PBEsol run on intermetallic FeRu3Al4 (space group P4/mmm) (remark: without LO-TO splitting) finished: maximum zone-center phonon frequency (no LO-TO splitting) = 333 cm-1
HSE06 run on RbLiWO4 (rubidium lithium tungsten oxide) (space group I-4) (remark: without LO-TO splitting) finished: maximum zone-center phonon frequency (no LO-TO splitting) = 986 cm-1
PBEsol run on NaSrAs (sodium strontium arsenide) (space group F-43m) (remark: without LO-TO splitting) finished: maximum zone-center phonon frequency (no LO-TO splitting) = 161 cm-1
BEEF-vdW run on Rb2CdZnP2 (space group P-6m2) (remark: without LO-TO splitting) finished: maximum zone-center phonon frequency (no LO-TO splitting) = 285 cm-1